Calculated properties

hexagonal SrSi4O9 (P-6c2), on the lattice of BaSi4O9
functional: HSE06
calculated energy band gap: 5.99 eV